DFT results

Compound; Space group; Theory; Remark; Electron band mass [m₀]
tetragonal NaCaIrH₆; P4₂/mmc; LDA; doubtful; 0.51